[r2SCAN] Hf5Fe4Ga (P4/mmm), (101) surface, 9.2 Å film (remark: doubtful): γ_surf = 2.2 J/m^2
[LDA] InVSe2 (P-6m2), (11-20)-oriented surface, 4.9 Å thin film (remark: doubtful: it includes the strain energy of another functional's geometry): γ_surf = 1.0 J/m^2